{"formula": "ordered MgSe0.75S0.25", "sg": "No. 160", "xc": "hybrid DFT (HSE06)", "calculated E_gap [eV]": 3.67}
{"formula": "Ba2Au5SbAs2", "sg": "P-4m2", "xc": "hybrid DFT (HSE06)", "calculated E_gap [eV]": 0.00}
{"formula": "Fe6Co", "sg": "No. 166", "xc": "hybrid DFT (HSE06)", "calculated E_gap [eV]": 0.00}
{"formula": "TaAu2Cu", "sg": "P4/mmm", "case": "(110) surface, 6.2 Å film", "xc": "hybrid DFT (HSE06)", "calculated E_gap [eV]": 0.00}
{"formula": "LiAgBi2ZrO4Se2", "sg": "I-4m2", "xc": "r2SCAN0", "calculated E_gap [eV]": 2.57}
{"formula": "ordered Sc0.25In0.5Al0.25N", "sg": "No. 160", "xc": "r2SCAN+D3(BJ)-ATM", "calculated E_gap [eV]": 2.08}
{"formula": "Pd2InAl", "case": "(110) film, about 9 Å thick", "xc": "hybrid DFT (HSE06)", "calculated E_gap [eV]": 0.00}
{"formula": "Lu2Zr2O7 (010) surface", "sg": "No. 12", "case": "film 9.2 angstroms in thickness", "xc": "HISS", "calculated E_gap [eV]": 5.71}